Task: estimate the rev-vdW-DF2 result for the band of the antisymmetric deformation of CH3 bonded to Si (6 modes per cell) at the reacting site before the step O-SiMe3* + SiH2Cl2 → O-SiH2Cl* + SiMe3Cl (earlier: SiMe3(NMe2) binds at O-H and loses NMe2 as HNMe2) on Q³ α-cristobalite SiO2(101) surface (4.9 SiOH nm⁻²) (1.6 nm² surface cell) (remark: such values missed their lab check in r2SCAN+rVV10).
Answer: intensity-weighted mean harmonic frequency 1414 1/cm

Q: What does RPBE at r²SCAN's lattice give for an In atom occupying a Cd lattice site neighboring a P atom occupying a Te lattice site (In_Cd–P_Te) in zinc blende CdTe (charge 0, C3v symmetry, local vibrational mode: the highest of 2, mainly a stretch of In-P)?
A: The harmonic mode frequency ω (64-site supercell, Brillouin zone sampled at one point) is 310 1/cm.

Q: What does HSE06 hybrid DFT give for a substitutional Ga atom neighboring an interstitial Li atom (Ga_Ge–Li_i) in diamond-cubic Ge (space group Fd-3m) (at the measured lattice, charge 0, C3v symmetry, local vibrational mode: the 2nd highest of 2, 2-fold degenerate)?
A: The harmonic mode frequency ω (64-site supercell, Brillouin zone sampled at one point) is 343 1/cm.

Task: estimate the r2SCAN meta-GGA result for a Si atom occupying a Sb lattice site neighboring a Sb monovacancy (Si_Sb–V_Sb) in cubic GaSb (charge 0, C1 symmetry, local vibrational mode: the 3rd highest of 3).
Answer: harmonic wavenumber 319 1/cm, harmonic mode frequency ω (64-site supercell, Brillouin zone sampled at one point) 318 1/cm and wavenumber ν̃ in the harmonic approximation (Si-30 replacing Si-28 on the defect's Si site) 311 1/cm